Calculations on VRh₂Cu (Ama2, orthorhombic) (on the lattice of VRh2Pt) with r2SCAN+D3(BJ)-ATM+SOC yield a density of states N(E) averaged over approximately EF ± 0.2 eV of 0.570 states/eV per atom. Calculations on LaBr₂ (R3m, rhombohedral) (+1.2% biaxial strain in the (0001) plane) with LDA (remark: doubtful: the average over energy may be far from the value at the Fermi level itself, and can even change the other way) yield a density of states N(E) averaged over approximately EF ± 0.2 eV of 1.515 states/eV per atom.